DFT-LDA predicts that a sheet of Mo1 S2 (uniaxial ΔL/L_0 = +0.8% along the in-plane direction orthogonal to a shortest lattice vector) has a softest optical mode frequency at q = 0 (negative if unstable) of 288.7 1/cm. PET-OMAD-S (machine-learned potential) predicts that rhombohedral KNbO3 (-0.8% strain applied along the [11-20] axis) has a softest optical mode frequency at q = 0 (negative if unstable) of 162.8 1/cm. PET-MAD-S 1.6 (machine-learned potential) predicts that Ca3BN2Br3 [R32] has a softest optical mode frequency at q = 0 (negative if unstable) of 51.88 1/cm. PET-OMat-S (machine-learned potential) gives orthorhombic Al3 As1 P1 Sb1 [Imm2, #44] a softest optical mode frequency at q = 0 (negative if unstable) of 71.20 1/cm. vdW-DF-cx gives BN [P-6m2] (+2.25% shear strain between [1-100] and [0001]) (remark: doubtful: differences from other cells or methods may come from unequal k-meshes, smearings or other settings) a softest optical mode frequency at q = 0 (negative if unstable) of 58.23 1/cm. DFT (PBEsol) predicts that zinc-blende HgSe [F-43m, #216] ((001) biaxial strain, ε = +0.75%) has a softest optical mode frequency at q = 0 (negative if unstable) of 122.3 1/cm. PET-OMAD-S (machine-learned potential) predicts that monoclinic Ga3 In2 N8 Sb3 [Pm, #6] has a softest optical mode frequency at q = 0 (negative if unstable) of 60.36 1/cm. MACE-MPA-0 (machine-learned potential) gives a sheet of TaInPCl a softest optical mode frequency at q = 0 (negative if unstable) of 24.80 1/cm. SevenNet-l3i5+D3(BJ) (machine-learned potential) gives Na2BiNbO6 [R3] a softest optical mode frequency at q = 0 (negative if unstable) of 62.64 1/cm. PET-OMat-S (machine-learned potential) gives HfNbO4 [Pc] a softest optical mode frequency at q = 0 (negative if unstable) of 123.9 1/cm. MACE-MPA-0 (machine-learned potential) predicts that monoclinic Cd1 Mn5 S6 [C2/m, #12] (remark: not the ground state) has a softest optical mode frequency at q = 0 (negative if unstable) of 50.97 1/cm. MACE-MPA-0 (machine-learned potential) predicts that hexagonal Ag1 In1 [P-6m2, #187] has a softest optical mode frequency at q = 0 (negative if unstable) of 65.85 1/cm. DFT (PBE) predicts that tetragonal Cr1 O6 W1 [P4mm, #99] has a softest optical mode frequency at q = 0 (negative if unstable) of -663.9 1/cm. Stillinger-Weber (force field) predicts that rhombohedral ordered HgS0.2Se0.4Te0.4 [R3m, #160] has a softest optical mode frequency at q = 0 (negative if unstable) of 24.13 1/cm. DFT (PBEsol) predicts that tetragonal Ba1 O2 Se1 Zr1 [P4/mmm, #123] (pressure: 2.5 GPa) has a softest optical mode frequency at q = 0 (negative if unstable) of -125.4 1/cm. MACE-MPA-0 (machine-learned potential) gives orthorhombic N2 Ta1 W1 [Pmm2, #25] ((010) biaxial strain, ε = +0.5%) a softest optical mode frequency at q = 0 (negative if unstable) of 116.0 1/cm.